Calculated properties

| compound | case | functional | remark | result |
|---|---|---|---|---|
| polar orthorhombic (space group No. 29) Hf₀.₅Zr₀.₅O₂ co-substituted with Y (6.25% of cation sites) and Ti (3.12% of cation sites) plus compensating O-site vacancies (1.56% of O sites) | stress-free, one Zr₁₅Hf₁₄Y₂TiO₆₃ SQS, monodomain, 1 = long axis, 3 = polarization direction with fluorite as the nonpolar reference | hybrid DFT (HSE06) | not checked against measurements | piezoelectric constant d33 -1.9 pm/V; piezoelectric constant d31 -8.5 pm/V; piezoelectric constant d32 -2.1 pm/V; piezoelectric constant d15 -5.7 pm/V; piezoelectric constant d24 6.6 pm/V; piezoelectric constant d33,f of a clamped film (along c) -4.23 pm/V |
| polar orthorhombic (Pca21) ZrO2 with Mn on 6.25% of the cation sites and compensating vacancies on 3.12% of the O sites | stress-free, one quasi-random Zr30Mn2O62 cell, single domain, axis 1 the long one and 3 along the polarization as counted from fluorite | r2SCAN+rVV10 | not checked against measurements | piezoelectric constant d33 -1.8 pm/V; piezoelectric constant d31 -1.8 pm/V; piezoelectric constant d32 -3.6 pm/V; piezoelectric constant d15 -2.5 pm/V; piezoelectric constant d24 8.4 pm/V; piezoelectric constant d33,f of a clamped film (along c) -3.55 pm/V |
| HfO₂:Mn (Pca2₁, 3.12% cation-site substitution, 1.56% of O sites vacant for charge balance) | stress-free, one Hf₃₁MnO₆₃ SQS, monodomain, 1 = long axis, 3 = polarization direction with fluorite as the nonpolar reference | hybrid DFT (HSE06) | not checked against measurements | piezoelectric constant d33 -1.4 pm/V; piezoelectric constant d31 -3.6 pm/V; piezoelectric constant d32 -1.7 pm/V; piezoelectric constant d15 -3.4 pm/V; piezoelectric constant d24 5.5 pm/V; piezoelectric constant d33,f of a clamped film (along c) -2.86 pm/V |
| wurtzite GaN with Dy on 4.17% of the cation sites | stress-free, one quasi-random Ga46Dy2N48 cell, single domain | DFT-PBEsol | the same calculation in r2SCAN+rVV10 missed its lab check | piezoelectric constant d33 3.4 pm/V; piezoelectric constant d31 -1.7 pm/V; piezoelectric constant d15 -3.6 pm/V; piezoelectric constant d33,f of a clamped film (along c) 2.42 pm/V |
| wz-GaN:Zn,Si with 8.33% Zn and 8.33% Si as percentages of all cation sites | fully relaxed, single Ga₄₀Zn₄Si₄N₄₈ SQS, single domain | r2SCAN+rVV10 | this method missed its lab check | piezoelectric constant d33 2.6 pm/V; piezoelectric constant d31 -1.4 pm/V; piezoelectric constant d15 -3.2 pm/V; piezoelectric constant d33,f of a clamped film (along c) 1.88 pm/V |
| wz-GaN:Li,Nb with 12.5% Li and 12.5% Nb as percentages of all cation sites | fully relaxed, single Ga₃₆Li₆Nb₆N₄₈ SQS, single domain | DFT (r2SCAN) | the same calculation in r2SCAN+rVV10 missed its lab check; the gap is narrow, which makes responses unsure; functionals disagree widely | piezoelectric constant d33 -1.4 pm/V; piezoelectric constant d33,f of a clamped film (along c) -2.16 pm/V |
| Al₀.₆₇Sc₀.₃₃N (wurtzite), Ge content 12.5% of cation sites, compensating cation vacancies 4.17% of cation sites | fully relaxed, single Al₂₄Sc₁₆Ge₆N₄₈ SQS, single domain | DFT-PBEsol | the same calculation in r2SCAN+rVV10 missed its lab check | piezoelectric constant d33 21.1 pm/V; piezoelectric constant d31 -7.0 pm/V; piezoelectric constant d15 -3.1 pm/V; piezoelectric constant d33,f of a clamped film (along c) 13.01 pm/V |
| GaN (wurtzite, compensated vacancies, cation sites 4.17% vacant, N sites 4.17% vacant) | Ga₄₆N₄₆ supercell, zero stress, monodomain | DFT (LDA) | not checked against measurements | piezoelectric constant d33 2.9 pm/V; piezoelectric constant d31 -2.3 pm/V; piezoelectric constant d15 -4.1 pm/V; piezoelectric constant d33,f of a clamped film (along c) 1.69 pm/V |
| wurtzite Al0.67Sc0.33N with Si on 4.17% of the cation sites and C on 4.17% of the anion sites | stress-free, one quasi-random Al30Sc16Si2C2N46 cell, single domain | r2SCAN+rVV10 | this method missed its lab check | piezoelectric constant d33 19.9 pm/V; piezoelectric constant d31 -7.1 pm/V; piezoelectric constant d15 -2.3 pm/V; piezoelectric constant d33,f of a clamped film (along c) 11.37 pm/V |
| wz-AlN:Ca,Ti with 25% Ca and 25% Ti as percentages of all cation sites | fully relaxed, single Al₂₄Ca₁₂Ti₁₂N₄₈ SQS, single domain | r2SCAN+rVV10 | this method missed its lab check | piezoelectric constant d33 17.0 pm/V; piezoelectric constant d31 -6.6 pm/V; piezoelectric constant d15 -3.6 pm/V; piezoelectric constant d33,f of a clamped film (along c) 9.24 pm/V |
| w-GaN with Mg at 12.5% of the metal sites and charge-balancing vacancies at 4.17% of the N sites | fully relaxed, single Ga₄₂Mg₆N₄₆ SQS, single domain | DFT (r2SCAN) | the same calculation in r2SCAN+rVV10 missed its lab check | piezoelectric constant d33 4.2 pm/V; piezoelectric constant d31 -2.0 pm/V; piezoelectric constant d15 -4.0 pm/V; piezoelectric constant d33,f of a clamped film (along c) 3.07 pm/V |
| polar orthorhombic (Pca21) ZrO2 with Dy on 12.5% of the cation sites and compensating vacancies on 3.12% of the O sites | stress-free, one quasi-random Zr28Dy4O62 cell, single domain, axis 1 the long one and 3 along the polarization as counted from fluorite | hybrid DFT (HSE06) | not checked against measurements; a more distorted form of the stress-free polar phase is lower | piezoelectric constant d33 -1.0 pm/V; piezoelectric constant d31 -1.1 pm/V; piezoelectric constant d32 -2.3 pm/V; piezoelectric constant d15 -0.7 pm/V; piezoelectric constant d24 9.8 pm/V; piezoelectric constant d33,f of a clamped film (along c) -2.06 pm/V |
| wz-GaN:Ca,Hf with 12.5% Ca and 12.5% Hf as percentages of all cation sites | fully relaxed, single Ga₃₆Ca₆Hf₆N₄₈ SQS, single domain | DFT (LDA) | the same calculation in r2SCAN+rVV10 missed its lab check | piezoelectric constant d33 9.3 pm/V; piezoelectric constant d31 -3.9 pm/V; piezoelectric constant d15 -4.0 pm/V; piezoelectric constant d33,f of a clamped film (along c) 5.70 pm/V |
| wurtzite Al0.75Sc0.25N with Zn on 8.33% of the cation sites and Ti on 8.33% of the cation sites | stress-free, one quasi-random Al28Sc12Ti4Zn4N48 cell, single domain | r2SCAN+rVV10 | this method missed its lab check | piezoelectric constant d33 19.7 pm/V; piezoelectric constant d31 -7.2 pm/V; piezoelectric constant d15 -2.5 pm/V; piezoelectric constant d33,f of a clamped film (along c) 11.00 pm/V |
| wz-AlN:Be,Ge with 16.7% Be and 16.7% Ge as percentages of all cation sites | fully relaxed, single Al₃₂Be₈Ge₈N₄₈ SQS, single domain | DFT-PBEsol | the same calculation in r2SCAN+rVV10 missed its lab check | piezoelectric constant d33 4.5 pm/V; piezoelectric constant d31 -1.9 pm/V; piezoelectric constant d15 -2.5 pm/V; piezoelectric constant d33,f of a clamped film (along c) 3.48 pm/V |
| wurtzite Al₀.₈₃Sc₀.₁₇N doped with 50% Ga on the cation sites | fully relaxed, single Ga₂₄Al₁₆Sc₈N₄₈ SQS, single domain | r2SCAN+rVV10 | this method missed its lab check | piezoelectric constant d33 6.8 pm/V; piezoelectric constant d31 -2.9 pm/V; piezoelectric constant d15 -3.3 pm/V; piezoelectric constant d33,f of a clamped film (along c) 4.59 pm/V |
| wurtzite AlN with B on 25% of the cation sites, with the dopants filling adjacent basal planes in turn | stress-free, Al36B12N48 cell, single domain | hybrid DFT (HSE06) | the same calculation in r2SCAN+rVV10 missed its lab check | piezoelectric constant d33 4.5 pm/V; piezoelectric constant d31 -2.0 pm/V; piezoelectric constant d15 -3.3 pm/V; piezoelectric constant d33,f of a clamped film (along c) 3.39 pm/V |
| wurtzite AlN with B on 4.17% of the cation sites and Y on 4.17% of the cation sites | stress-free, one quasi-random Al44B2Y2N48 cell, single domain | DFT (LDA) | the same calculation in r2SCAN+rVV10 missed its lab check | piezoelectric constant d33 6.7 pm/V; piezoelectric constant d31 -2.8 pm/V; piezoelectric constant d15 -3.6 pm/V; piezoelectric constant d33,f of a clamped film (along c) 4.77 pm/V |
| polar orthorhombic (Pca21) Hf₀.₅Zr₀.₅O₂ with Al on 6.25% of the cation sites and W on 3.12% of the cation sites | stress-free, one Zr₁₅Hf₁₄Al₂WO₆₄ SQS, monodomain, 1 = long axis, 3 = polarization direction with fluorite as the nonpolar reference | DFT (r2SCAN) | not checked against measurements; uncertain, as one strain is very soft | piezoelectric constant d33 -3.2 pm/V; piezoelectric constant d31 -10.8 pm/V; piezoelectric constant d32 -1.3 pm/V; piezoelectric constant d15 -10.8 pm/V; piezoelectric constant d24 9.5 pm/V |
| B-substituted wurtzite AlN (8.33% of all cation sites) with neighboring c-plane cation layers filled one by one | Al₄₄B₄N₄₈ supercell, zero stress, monodomain | DFT (r2SCAN) | the same calculation in r2SCAN+rVV10 missed its lab check | piezoelectric constant d33 4.8 pm/V; piezoelectric constant d31 -1.9 pm/V; piezoelectric constant d15 -1.7 pm/V; piezoelectric constant d33,f of a clamped film (along c) 3.70 pm/V |
| polar orthorhombic (Pca21) HfO₂ with Y on 12.5% of the cation sites and Nb on 12.5% of the cation sites | stress-free, one Hf₂₄Y₄Nb₄O₆₄ SQS, monodomain, 1 = long axis, 3 = polarization direction with fluorite as the nonpolar reference | hybrid DFT (HSE06) | not checked against measurements | piezoelectric constant d33 -2.2 pm/V; piezoelectric constant d31 -8.5 pm/V; piezoelectric constant d32 -1.8 pm/V; piezoelectric constant d15 -6.0 pm/V; piezoelectric constant d24 7.2 pm/V; piezoelectric constant d33,f of a clamped film (along c) -4.44 pm/V |
| Al₀.₇₅Sc₀.₂₅N (wurtzite), Ge content 12.5% of cation sites, compensating cation vacancies 4.17% of cation sites | fully relaxed, single Al₂₈Sc₁₂Ge₆N₄₈ SQS, single domain | hybrid DFT (HSE06) | the same calculation in r2SCAN+rVV10 missed its lab check | piezoelectric constant d33 13.2 pm/V; piezoelectric constant d31 -4.3 pm/V; piezoelectric constant d15 -2.7 pm/V; piezoelectric constant d33,f of a clamped film (along c) 9.36 pm/V |
| polar orthorhombic (Pca21) HfO2 with Ce on 12.5% of the cation sites, with the dopants filling adjacent cation planes in turn, normal to the polar phase's c axis | stress-free, Hf28Ce4O64 cell, single domain, axis 1 the long one and 3 along the polarization as counted from fluorite | DFT (LDA) | not checked against measurements | piezoelectric constant d33 -3.0 pm/V; piezoelectric constant d31 -0.6 pm/V; piezoelectric constant d32 -2.2 pm/V; piezoelectric constant d15 -0.3 pm/V; piezoelectric constant d24 7.5 pm/V; piezoelectric constant d33,f of a clamped film (along c) -4.07 pm/V |
| wurtzite AlN doped with 45.8% Sc on the cation sites | fully relaxed, single Al₂₆Sc₂₂N₄₈ SQS, single domain | hybrid DFT (HSE06) | uncertain, as one strain is very soft; functionals disagree widely | piezoelectric constant d33 70.1 pm/V |